First-principles data

Q: What does DFT (r2SCAN) give for a Zn atom (bonded to 4 O; 3.61 Å from the defect) at an O vacancy (charge +2; the missing O was bonded to 2 In and 1 Ga; nearest metals In at 2.1 Å, In at 2.5 Å, Ga at 2.6 Å, Ga at 3.2 Å and Zn at 3.6 Å) in InGaZnO<sub>4</sub> (amorphous, low density, 5.53 g/cm³) (remark: such values missed their lab check; a learned potential made the glass; includes a lasting rearrangement of the glass)?
A: The ⁶⁷Zn quadrupole coupling constant (C_Q) is -12.7 MHz and the electric-field-gradient (EFG) asymmetry η is 0.62.